DFT results

r2SCAN meta-GGA predicts that HfV6Sn4 (R-3m) has a calculated band gap Eg of 0.00 eV.